- Mn5GeB2 (space group I4/mcm): r²SCAN formation energy from the elements -0.26 eV atom⁻¹